Relaxed structures from a DFT study of S on Ir's site at the 1/2⟨110⟩ 60° dislocation in Ir (Fm-3m)

They can include metastable forms and reference structures, such as a clean host or a free molecule. Learned potentials proposed many of the starting structures, and made any amorphous part.

The defect in the dipole's cell (Ir629S), relaxed in PBEsol with the first 429 atoms held:
630
Lattice="41.2196 0 -0.6772 1.2199 26.5685 0.7014 0 0 8.1259" pbc="T T T"
Ir 29.19 1.041 -0.292
Ir 24.336 1.26 -0.314
Ir 26.027 3.374 -0.24
Ir 27.737 5.492 -0.171
Ir 22.82 5.698 -0.175
Ir 24.94 7.872 -0.109
Ir 20.484 8.04 -0.073
Ir 26.536 10.019 -0.053
Ir 41.806 18.627 -0.056
Ir 16.011 7.983 0.024
Ir 21.998 10.23 -0.01
Ir 28.119 12.183 -0.007
Ir 23.564 12.403 0.025
Ir 29.71 14.351 0.036
Ir 17.475 10.246 0.074
Ir 19.005 12.484 0.07
Ir 25.146 14.57 0.064
Ir 15.953 14.682 0.139
Ir 20.551 14.695 0.09
Ir 31.289 16.51 0.081
Ir 26.728 16.74 0.107
Ir 22.118 16.889 0.12
Ir 37.31 18.581 0.092
Ir 32.864 18.65 0.14
Ir 12.946 10.178 0.213
Ir 14.444 12.432 0.158
Ir 11.351 14.57 0.23
Ir 28.342 18.902 0.157
Ir 23.715 19.074 0.159
Ir 35.217 20.875 0.216
Ir 30.177 21.048 0.21
Ir 25.382 21.24 0.206
Ir 11.497 7.925 0.259
Ir 9.859 12.287 0.304
Ir 40.238 20.882 0.269
Ir 36.831 23.016 0.337
Ir 31.897 23.159 0.285
Ir 27.056 23.379 0.269
Ir 28.732 25.497 0.338
Ir 23.893 25.694 0.313
Ir 8.376 9.992 0.387
Ir 6.76 14.384 0.36
Ir 3.665 16.476 0.445
Ir 33.594 25.281 0.363
Ir 41.779 23.073 0.463
Ir 7.292 1.122 0.678
Ir 8.803 3.365 0.669
Ir 10.305 5.602 0.677
Ir 12.145 1.304 0.775
Ir 17.028 1.386 0.948
Ir 13.699 3.519 0.879
Ir 21.9 1.357 1.022
Ir 18.641 3.585 1.041
Ir 26.766 1.15 1.052
Ir 28.447 3.265 1.122
Ir 23.597 3.489 1.104
Ir 15.245 5.711 1.092
Ir 25.317 5.599 1.183
Ir 20.22 5.746 1.175
Ir 27.206 7.746 1.238
Ir 18.258 8.008 1.315
Ir 22.705 7.995 1.259
Ir 24.265 10.141 1.319
Ir 3.972 20.985 1.343
Ir 19.733 10.259 1.379
Ir 25.842 12.299 1.363
Ir 21.284 12.469 1.398
Ir 27.432 14.466 1.405
Ir 22.851 14.649 1.43
Ir 39.549 18.618 1.397
Ir 5.482 23.209 1.39
Ir 6.988 25.452 1.382
Ir 13.752 7.978 1.495
Ir 15.216 10.219 1.49
Ir 16.726 12.467 1.462
Ir 13.652 14.636 1.533
Ir 18.251 14.704 1.465
Ir 29.015 16.632 1.451
Ir 24.428 16.827 1.468
Ir 15.171 16.891 1.512
Ir 19.802 16.921 1.481
Ir 35.088 18.574 1.476
Ir 30.62 18.785 1.506
Ir 12.038 19.034 1.535
Ir 26.037 19 1.513
Ir 16.707 19.131 1.51
Ir 21.382 19.122 1.511
Ir 8.789 21.141 1.481
Ir 13.537 21.285 1.504
Ir 18.272 21.353 1.531
Ir 10.291 23.387 1.456
Ir 15.081 23.522 1.514
Ir 11.82 25.629 1.454
Ir 12.154 12.372 1.579
Ir 9.054 14.484 1.645
Ir 10.546 16.768 1.584
Ir 7.398 18.868 1.626
Ir 32.638 20.94 1.566
Ir 37.769 20.859 1.583
Ir 27.77 21.151 1.564
Ir 23.007 21.306 1.554
Ir 29.471 23.274 1.63
Ir 24.653 23.467 1.613
Ir 19.867 23.557 1.579
Ir 16.652 25.742 1.564
Ir 21.483 25.749 1.647
Ir 9.222 7.81 1.74
Ir 10.664 10.097 1.656
Ir 7.565 12.187 1.735
Ir 5.95 16.577 1.71
Ir 39.316 23.04 1.737
Ir 34.341 23.053 1.656
Ir 31.159 25.386 1.703
Ir 26.309 25.604 1.682
Ir 2.84 18.652 1.851
Ir 9.719 1.218 2.072
Ir 11.224 3.461 2.081
Ir 14.583 1.353 2.225
Ir 19.468 1.397 2.347
Ir 16.165 3.555 2.34
Ir 12.782 5.647 2.277
Ir 29.19 1.041 2.416
Ir 24.336 1.26 2.395
Ir 21.138 3.581 2.435
Ir 1.477 20.935 2.418
Ir 26.027 3.374 2.469
Ir 27.737 5.492 2.538
Ir 17.706 5.741 2.507
Ir 22.82 5.698 2.534
Ir 24.94 7.872 2.6
Ir 20.484 8.04 2.636
Ir 16.011 7.983 2.732
Ir 26.536 10.019 2.656
Ir 21.998 10.23 2.698
Ir 28.119 12.183 2.702
Ir 23.564 12.403 2.733
Ir 29.71 14.351 2.745
Ir 41.806 18.627 2.653
Ir 3.046 23.114 2.665
Ir 17.475 10.246 2.783
Ir 19.005 12.484 2.778
Ir 25.146 14.57 2.772
Ir 15.953 14.682 2.848
Ir 20.551 14.695 2.799
Ir 31.289 16.51 2.79
Ir 26.728 16.74 2.816
Ir 17.486 16.921 2.847
Ir 22.118 16.889 2.828
Ir 37.31 18.581 2.8
Ir 32.864 18.65 2.849
Ir 6.395 21.055 2.807
Ir 11.166 21.22 2.848
Ir 7.888 23.301 2.78
Ir 12.688 23.464 2.837
Ir 9.407 25.544 2.772
Ir 12.946 10.178 2.922
Ir 14.444 12.432 2.867
Ir 11.351 14.57 2.938
Ir 12.857 16.839 2.896
Ir 28.342 18.902 2.866
Ir 9.711 18.96 2.923
Ir 14.371 19.093 2.871
Ir 19.045 19.142 2.863
Ir 23.715 19.074 2.867
Ir 35.217 20.875 2.925
Ir 30.177 21.048 2.919
Ir 25.382 21.24 2.915
Ir 15.905 21.333 2.87
Ir 20.639 21.343 2.898
Ir 17.475 23.554 2.904
Ir 14.233 25.7 2.857
Ir 11.497 7.925 2.968
Ir 9.859 12.287 3.013
Ir 8.244 16.68 2.993
Ir 40.238 20.882 2.977
Ir 36.831 23.016 3.045
Ir 31.897 23.159 2.993
Ir 27.056 23.379 2.977
Ir 22.258 23.529 2.953
Ir 28.732 25.497 3.046
Ir 23.893 25.694 3.022
Ir 19.07 25.762 2.969
Ir 8.376 9.992 3.096
Ir 6.76 14.384 3.069
Ir 5.106 18.754 3.079
Ir 33.594 25.281 3.072
Ir 3.665 16.476 3.154
Ir 41.779 23.073 3.171
Ir 7.292 1.122 3.386
Ir 8.803 3.365 3.377
Ir 10.305 5.602 3.386
Ir 12.145 1.304 3.484
Ir 13.699 3.519 3.587
Ir 17.028 1.386 3.657
Ir 21.9 1.357 3.731
Ir 18.641 3.585 3.749
Ir 26.766 1.15 3.761
Ir 28.447 3.265 3.831
Ir 23.597 3.489 3.813
Ir 15.245 5.711 3.801
Ir 25.317 5.599 3.892
Ir 20.22 5.746 3.883
Ir 27.206 7.746 3.947
Ir 18.258 8.008 4.023
Ir 22.705 7.995 3.968
Ir 24.265 10.141 4.028
Ir 19.733 10.259 4.088
Ir 25.842 12.299 4.071
Ir 21.284 12.469 4.106
Ir 27.432 14.466 4.114
Ir 22.851 14.649 4.139
Ir 39.549 18.618 4.106
Ir 3.972 20.985 4.051
Ir 5.482 23.209 4.098
Ir 6.988 25.452 4.091
Ir 13.752 7.978 4.203
Ir 15.216 10.219 4.199
Ir 16.726 12.467 4.17
Ir 13.652 14.636 4.241
Ir 18.251 14.704 4.174
Ir 29.015 16.632 4.16
Ir 24.428 16.827 4.177
Ir 15.171 16.891 4.221
Ir 19.802 16.921 4.19
Ir 35.088 18.574 4.184
Ir 30.62 18.785 4.215
Ir 12.038 19.034 4.244
Ir 26.037 19 4.222
Ir 16.707 19.132 4.218
Ir 21.382 19.122 4.219
Ir 8.789 21.141 4.19
Ir 13.537 21.285 4.213
Ir 18.272 21.353 4.239
Ir 10.291 23.387 4.164
Ir 15.081 23.522 4.222
Ir 11.82 25.629 4.163
Ir 12.154 12.372 4.288
Ir 10.546 16.768 4.292
Ir 7.398 18.868 4.335
Ir 32.638 20.94 4.275
Ir 37.769 20.859 4.292
Ir 27.77 21.151 4.273
Ir 23.007 21.306 4.263
Ir 29.471 23.274 4.339
Ir 24.653 23.467 4.322
Ir 19.867 23.557 4.287
Ir 16.652 25.742 4.273
Ir 9.222 7.81 4.449
Ir 10.664 10.097 4.365
Ir 7.565 12.187 4.444
Ir 9.054 14.484 4.353
Ir 5.95 16.577 4.419
Ir 39.316 23.04 4.446
Ir 34.341 23.053 4.365
Ir 31.159 25.386 4.411
Ir 26.309 25.604 4.39
Ir 21.483 25.749 4.355
Ir 2.84 18.652 4.56
Ir 9.719 1.218 4.78
Ir 11.224 3.461 4.79
Ir 14.583 1.353 4.933
Ir 16.165 3.555 5.048
Ir 12.782 5.647 4.985
Ir 29.19 1.041 5.125
Ir 24.336 1.26 5.103
Ir 19.468 1.397 5.056
Ir 21.138 3.581 5.144
Ir 1.477 20.935 5.127
Ir 26.027 3.374 5.178
Ir 27.737 5.492 5.246
Ir 17.706 5.741 5.216
Ir 22.82 5.698 5.243
Ir 24.94 7.872 5.308
Ir 20.484 8.04 5.344
Ir 16.011 7.983 5.441
Ir 26.536 10.019 5.365
Ir 21.998 10.23 5.407
Ir 28.119 12.183 5.411
Ir 23.564 12.403 5.442
Ir 41.806 18.627 5.361
Ir 3.046 23.114 5.374
Ir 17.475 10.246 5.492
Ir 19.005 12.484 5.487
Ir 29.71 14.351 5.454
Ir 25.146 14.57 5.481
Ir 20.551 14.695 5.508
Ir 31.289 16.51 5.499
Ir 26.728 16.74 5.525
Ir 22.118 16.889 5.537
Ir 37.31 18.581 5.509
Ir 6.395 21.055 5.516
Ir 7.888 23.301 5.489
Ir 12.688 23.464 5.546
Ir 9.407 25.544 5.481
Ir 12.946 10.178 5.63
Ir 14.444 12.432 5.576
Ir 11.351 14.57 5.647
Ir 15.953 14.682 5.556
Ir 12.857 16.839 5.605
Ir 17.486 16.921 5.556
Ir 32.864 18.65 5.557
Ir 28.342 18.902 5.574
Ir 9.711 18.96 5.631
Ir 14.371 19.093 5.58
Ir 19.045 19.142 5.572
Ir 23.715 19.074 5.576
Ir 35.217 20.875 5.634
Ir 30.177 21.048 5.628
Ir 11.166 21.22 5.557
Ir 25.382 21.24 5.623
Ir 15.905 21.333 5.579
Ir 20.639 21.343 5.607
Ir 17.475 23.554 5.613
Ir 14.233 25.7 5.565
Ir 11.497 7.925 5.676
Ir 9.859 12.287 5.722
Ir 8.244 16.68 5.702
Ir 40.238 20.882 5.686
Ir 31.897 23.159 5.702
Ir 27.056 23.379 5.686
Ir 22.258 23.529 5.662
Ir 23.893 25.694 5.73
Ir 19.07 25.762 5.678
Ir 8.376 9.992 5.804
Ir 6.76 14.384 5.778
Ir 5.106 18.754 5.788
Ir 36.831 23.016 5.754
Ir 33.594 25.281 5.78
Ir 28.732 25.497 5.755
Ir 3.665 16.476 5.862
Ir 41.779 23.073 5.88
Ir 7.292 1.122 6.095
Ir 8.803 3.365 6.086
Ir 10.305 5.602 6.094
Ir 12.145 1.304 6.192
Ir 13.699 3.519 6.296
Ir 17.028 1.386 6.366
Ir 21.9 1.357 6.439
Ir 26.766 1.15 6.47
Ir 28.447 3.265 6.539
Ir 23.597 3.489 6.521
Ir 18.641 3.585 6.458
Ir 15.245 5.711 6.509
Ir 25.317 5.599 6.6
Ir 20.22 5.746 6.592
Ir 27.206 7.746 6.655
Ir 18.258 8.008 6.732
Ir 22.705 7.995 6.677
Ir 24.265 10.141 6.737
Ir 19.733 10.259 6.796
Ir 25.842 12.299 6.78
Ir 21.284 12.469 6.815
Ir 27.432 14.466 6.823
Ir 22.851 14.649 6.848
Ir 39.549 18.618 6.814
Ir 3.972 20.985 6.76
Ir 5.482 23.209 6.807
Ir 6.988 25.452 6.799
Ir 13.752 7.978 6.912
Ir 15.216 10.219 6.908
Ir 16.726 12.467 6.879
Ir 18.251 14.704 6.882
Ir 29.015 16.632 6.869
Ir 24.428 16.827 6.886
Ir 15.171 16.891 6.929
Ir 19.802 16.921 6.899
Ir 35.088 18.574 6.893
Ir 30.62 18.785 6.923
Ir 26.037 19 6.931
Ir 16.707 19.132 6.927
Ir 21.382 19.122 6.928
Ir 8.789 21.141 6.899
Ir 13.537 21.285 6.922
Ir 18.272 21.353 6.948
Ir 10.291 23.387 6.873
Ir 15.081 23.522 6.931
Ir 11.82 25.629 6.871
Ir 12.154 12.372 6.997
Ir 13.652 14.636 6.95
Ir 10.546 16.768 7.001
Ir 7.398 18.868 7.043
Ir 12.038 19.034 6.952
Ir 32.638 20.94 6.983
Ir 37.769 20.859 7.001
Ir 27.77 21.151 6.981
Ir 23.007 21.306 6.971
Ir 29.471 23.274 7.048
Ir 24.653 23.467 7.03
Ir 19.867 23.557 6.996
Ir 16.652 25.742 6.982
Ir 10.664 10.097 7.074
Ir 9.054 14.484 7.062
Ir 5.95 16.577 7.128
Ir 34.341 23.053 7.074
Ir 31.159 25.386 7.12
Ir 26.309 25.604 7.099
Ir 21.483 25.749 7.064
Ir 9.222 7.81 7.158
Ir 7.565 12.187 7.153
Ir 39.316 23.04 7.155
Ir 2.84 18.652 7.269
Ir 9.719 1.218 7.489
Ir 11.224 3.461 7.498
Ir 14.583 1.353 7.642
Ir 12.782 5.647 7.694
Ir 19.468 1.397 7.765
Ir 16.165 3.555 7.757
Ir 1.477 20.935 7.836
Ir 21.138 3.581 7.852
Ir 17.706 5.741 7.925
Ir 3.046 23.114 8.083
Ir 6.395 21.055 8.225
Ir 7.888 23.301 8.198
Ir 9.407 25.544 8.19
Ir 12.857 16.839 8.313
Ir 17.486 16.921 8.265
Ir 9.711 18.96 8.34
Ir 14.371 19.093 8.289
Ir 19.045 19.142 8.28
Ir 11.166 21.22 8.266
Ir 15.905 21.333 8.287
Ir 20.639 21.343 8.316
Ir 12.688 23.464 8.254
Ir 17.475 23.554 8.321
Ir 14.233 25.7 8.274
Ir 8.244 16.68 8.411
Ir 22.258 23.529 8.371
Ir 19.07 25.762 8.387
Ir 5.106 18.754 8.497
Ir 34.016 0.871 -0.262
Ir 38.849 0.853 -0.192
Ir 35.629 3.042 -0.193
Ir 30.853 3.169 -0.223
Ir 37.238 5.244 -0.153
Ir 32.508 5.323 -0.163
Ir 40.431 3.065 -0.125
Ir 34.146 7.501 -0.112
Ir 29.5 7.64 -0.118
Ir 35.751 9.694 -0.096
Ir 40.373 9.719 -0.118
Ir 31.114 9.81 -0.071
Ir 37.293 11.907 -0.065
Ir 38.825 14.133 -0.054
Ir 40.341 16.379 -0.073
Ir 32.692 11.984 -0.032
Ir 34.265 14.157 0.003
Ir 35.823 16.354 0.029
S 38.631 7.159 0.316
Ir 5.271 12.092 0.447
Ir 38.461 25.213 0.426
Ir 2.276 7.551 0.543
Ir 6.923 7.705 0.468
Ir 3.775 9.812 0.502
Ir 2.169 14.205 0.517
Ir 2.464 0.95 0.604
Ir 3.997 3.19 0.606
Ir 0.757 5.318 0.551
Ir 5.506 5.436 0.586
Ir 0.676 11.963 0.551
Ir 36.431 0.844 1.12
Ir 31.607 0.942 1.075
Ir 33.248 3.096 1.145
Ir 38.031 3.034 1.19
Ir 39.632 5.243 1.225
Ir 34.866 5.268 1.204
Ir 30.13 5.397 1.187
Ir 36.467 7.48 1.235
Ir 41.185 7.515 1.218
Ir 31.815 7.558 1.236
Ir 33.422 9.737 1.274
Ir 38.053 9.726 1.255
Ir 28.818 9.905 1.29
Ir 34.993 11.925 1.307
Ir 39.591 11.918 1.264
Ir 30.401 12.074 1.335
Ir 36.545 14.129 1.335
Ir 41.104 14.164 1.256
Ir 38.083 16.355 1.34
Ir 2.132 25.276 1.273
Ir 31.986 14.239 1.376
Ir 33.557 16.404 1.415
Ir 36.026 25.218 1.743
Ir 6.08 9.894 1.807
Ir 4.466 14.289 1.794
Ir 40.906 25.24 1.845
Ir 0.051 0.882 1.906
Ir 1.602 3.12 1.931
Ir 3.132 5.363 1.926
Ir 4.608 7.62 1.87
Ir 1.463 9.748 1.893
Ir 2.975 12.011 1.86
Ir 1.387 16.412 1.886
Ir 4.876 1.031 1.997
Ir 6.399 3.274 1.99
Ir 7.893 5.521 1.959
Ir 34.018 0.872 2.447
Ir 38.847 0.851 2.518
Ir 35.642 3.055 2.516
Ir 30.851 3.169 2.486
Ir 32.506 5.321 2.547
Ir 40.437 3.049 2.586
Ir 37.237 5.244 2.581
Ir 34.132 7.501 2.598
Ir 38.824 7.476 2.616
Ir 29.501 7.641 2.591
Ir 35.734 9.692 2.623
Ir 40.367 9.701 2.579
Ir 31.113 9.809 2.637
Ir 40.342 16.379 2.635
Ir 37.289 11.914 2.652
Ir 32.692 11.984 2.676
Ir 38.826 14.137 2.655
Ir 34.265 14.159 2.712
Ir 35.823 16.352 2.74
Ir 4.559 25.356 2.694
Ir 38.461 25.211 3.135
Ir 6.922 7.704 3.177
Ir 3.776 9.814 3.21
Ir 5.271 12.091 3.156
Ir 2.172 14.212 3.226
Ir 2.464 0.948 3.312
Ir 3.997 3.19 3.314
Ir 0.76 5.299 3.269
Ir 5.509 5.436 3.294
Ir 2.282 7.549 3.254
Ir 0.671 11.953 3.259
Ir 36.431 0.845 3.83
Ir 31.608 0.943 3.783
Ir 38.036 3.048 3.896
Ir 33.251 3.096 3.854
Ir 34.88 5.275 3.91
Ir 39.622 5.256 3.949
Ir 30.128 5.397 3.895
Ir 41.156 7.497 3.946
Ir 36.477 7.474 3.96
Ir 31.821 7.558 3.951
Ir 33.419 9.742 3.983
Ir 38.052 9.681 3.972
Ir 28.819 9.906 3.998
Ir 34.989 11.924 4.015
Ir 39.592 11.913 3.974
Ir 30.401 12.074 4.043
Ir 36.548 14.11 4.044
Ir 41.104 14.159 3.963
Ir 38.083 16.355 4.048
Ir 2.132 25.276 3.981
Ir 31.986 14.24 4.084
Ir 33.557 16.404 4.123
Ir 6.08 9.893 4.515
Ir 4.466 14.287 4.503
Ir 36.026 25.218 4.452
Ir 0.051 0.885 4.622
Ir 1.607 3.118 4.639
Ir 3.132 5.359 4.633
Ir 4.59 7.618 4.582
Ir 1.46 9.748 4.603
Ir 2.971 12.011 4.568
Ir 1.386 16.411 4.596
Ir 40.908 25.238 4.552
Ir 4.876 1.032 4.705
Ir 6.4 3.274 4.699
Ir 7.892 5.521 4.667
Ir 34.019 0.872 5.156
Ir 38.847 0.851 5.228
Ir 35.644 3.058 5.226
Ir 30.853 3.17 5.194
Ir 40.435 3.054 5.283
Ir 32.507 5.321 5.257
Ir 37.262 5.272 5.279
Ir 34.135 7.5 5.298
Ir 38.825 7.475 5.333
Ir 29.502 7.64 5.297
Ir 35.735 9.697 5.33
Ir 40.357 9.688 5.321
Ir 31.112 9.811 5.347
Ir 40.341 16.378 5.344
Ir 37.292 11.908 5.353
Ir 32.692 11.984 5.386
Ir 38.825 14.136 5.364
Ir 34.265 14.159 5.421
Ir 35.823 16.354 5.444
Ir 4.559 25.356 5.403
Ir 38.462 25.212 5.843
Ir 6.921 7.704 5.882
Ir 3.775 9.814 5.92
Ir 5.271 12.091 5.864
Ir 2.172 14.212 5.933
Ir 2.465 0.948 6.022
Ir 3.997 3.19 6.024
Ir 0.766 5.303 5.976
Ir 5.509 5.436 6.003
Ir 2.281 7.551 5.956
Ir 0.671 11.952 5.971
Ir 36.432 0.844 6.536
Ir 31.606 0.942 6.491
Ir 38.03 3.048 6.607
Ir 33.248 3.096 6.56
Ir 39.638 5.247 6.61
Ir 34.881 5.271 6.62
Ir 30.127 5.397 6.605
Ir 36.466 7.483 6.625
Ir 41.167 7.504 6.642
Ir 31.815 7.559 6.657
Ir 33.421 9.738 6.694
Ir 38.057 9.688 6.675
Ir 28.818 9.905 6.708
Ir 34.993 11.927 6.726
Ir 39.591 11.915 6.682
Ir 41.104 14.164 6.671
Ir 2.13 25.277 6.687
Ir 30.401 12.074 6.752
Ir 36.545 14.129 6.754
Ir 31.987 14.24 6.792
Ir 33.557 16.404 6.832
Ir 38.083 16.355 6.756
Ir 6.08 9.895 7.223
Ir 4.466 14.288 7.211
Ir 36.026 25.217 7.161
Ir 0.051 0.883 7.327
Ir 3.132 5.363 7.343
Ir 4.607 7.62 7.289
Ir 1.462 9.748 7.311
Ir 2.974 12.012 7.275
Ir 1.387 16.411 7.305
Ir 40.908 25.238 7.262
Ir 4.875 1.031 7.414
Ir 1.603 3.119 7.35
Ir 6.399 3.274 7.407
Ir 7.893 5.521 7.376
Ir 4.559 25.355 8.112
